DFT results

Formula; Symmetry; Case; Functional; Remark; Result
corundum-type In2O3; R-3c; Ir substituting for In, 1 in 12; GGA-PBEsol; doubtful; "net spin moment of the cell 0.125 μB; largest spin moment on one atom 0.072 μB"
KBe4As3; P4/mmm, No. 123; point defect V(K)^{0}, 32-atom simulation cell; GGA-PBEsol; doubtful; "net spin moment of the cell 0.013 μB; largest spin moment on one atom 0.001 μB"
AgNCO; P2_1/m, No. 11; point defect Ni(Ag), 1-in-8 replacement; EV93; -; "net spin moment of the cell 0.999 μB; largest spin moment on one atom 0.873 μB"
La4LuScO9; Cm, No. 8; point defect Cl(O) (site 1 of 9), 1-in-18 replacement; r²SCAN; -; net spin moment of the cell 1 μB
ScVO4; C2/c; Ru substituting for V, 1 in 4; r²SCAN; -; "net spin moment of the cell 0.999 μB; largest spin moment on one atom 0.635 μB"
CaWO4 (calcium tungstate); C2/c, No. 15; point defect Hf(Ca), 1-in-4 replacement; SOGGA; doubtful: the moment doesn't fit the electron count, so bands are partly filled on this k-mesh; "net spin moment of the cell 0.887 μB; largest spin moment on one atom 0.613 μB"
InGa3TeS3; P3m1; Zn substituting for Ga (site 1 of 3), 1 in 12; rVV10; doubtful; "net spin moment of the cell 0.306 μB; largest spin moment on one atom 0.028 μB"
L12 FePd3; Pm-3m; Mo substituting for Fe, 1 in 8; MS-PBEl; doubtful; net spin moment of the cell 32.78 μB
Cs2FeNiC6N6; Fm-3m, No. 225; point defect V(Cs)^{0}, 32-atom simulation cell; GGA-PBEsol; -; "net spin moment of the cell 5 μB; largest spin moment on one atom 1.690 μB"
Ni3Au; I4/mmm; Li substituting for Ni (site 1 of 2), 6.67% Li; GGA-PBEsol; doubtful: the k-mesh, or the interpolation on it, may be too coarse; net spin moment of the cell 7.1 μB
LiCd2GaS4; I-42m, No. 121; point defect V(Ga)^{0}, 32-atom simulation cell; LDA; doubtful: the moment doesn't fit the electron count, so bands are partly filled on this k-mesh; "net spin moment of the cell 0.767 μB; largest spin moment on one atom 0.081 μB"
In2Ga4P5As; P3m1, No. 156; point defect Cd(Ga) (site 2 of 4), 1-in-16 replacement; GGA-PBEsol; doubtful; "net spin moment of the cell 0.263 μB; largest spin moment on one atom 0.021 μB"